Calculated properties

1. VNbO₄ (Cmcm, orthorhombic): PBEsol (remark: doubtful: two programs disagree under PBEsol) energy of mixing ΔE_mix (reference states: VO₂ and NbO₂, both in space group Cmcm) -44.8 meV per atom